S-doped Σ7 (0001) twist grain boundary of hcp Ru, replacing Ru, 2.26 solute atoms per nm²
functional: r2SCAN meta-GGA
remark: the solute changed the boundary's structure
shortest sulfur-ruthenium distance: 2.29 angstrom
Bader charge on the sulfur solute: -0.57 e
additional expansion perpendicular to the boundary plane vs. the clean boundary: -0.02 angstrom